Calculated properties

* α-quartz germanium oxide (space group P3₁21, no. 152): ωB97X calculated lowest direct band-gap energy E_dir 10.65 eV [measured: band gap = 6.6 eV (hexagonal, quartz type)]
* C₁₀H₁₀F₄N₂Pt (space group C2/m, no. 12): evGW0@r2SCAN calculated lowest direct band-gap energy E_dir 3.249 eV